{"formula": "SiO2 (amorphous, Si-CH3 coverage 4.1 nm⁻²)", "case": "C atom (bonded to 3 H and C; C-C 1.50 Å) of intact adsorbed AlMe2(OiPr), coverage 0.69 per nm²", "xc": "r²SCAN+rVV10", "remark": "one small patch, and a learned potential made the glass", "C-H bond distance [Å]": 1.09, "perpendicular height above the outermost heavy atom of the adsorbate-free substrate [Å]": -3.1}